Computed values

When CaCrGe₂O₆ (P2₁/c, no. 14) is calculated with r2SCAN+U, the formation energy is -2.24 eV per atom.